Calculated properties

α-cristobalite SiO₂(101) surface with 4.9 single silanol groups per nm², band of the antisymmetric C-H stretch of CH3 bonded to Si (4 modes per cell) at the reacting site after the step O-H* + SiMe3(OMe) → O-SiMe2(OMe)* + CH4, 1.6 nm² cell; r²SCAN+rVV10 (remark: not checked against measurements; the product may have lower forms); absolute IR intensity A per cell (E-field perpendicular to the surface): 5.4 km/mol
Si(100)-(2×1) with 0.5 ML NH₂ and 0.5 ML H (one of each on every dimer, NH₂ all on one side of the row), band of the antisymmetric Hf-Cl stretch of Cl bonded to Hf (mixed with the motion of the slab's own bonds; one mode per cell) at the reacting site after the step N-H* + HfCl4 → N-HfCl3* + HCl, 1.2 nm² cell; rev-vdW-DF2 (remark: not checked against measurements; the product may have lower forms; less sure, as it couples to atoms that were held); absolute IR intensity A per cell (E-field perpendicular to the surface): 1.3 km/mol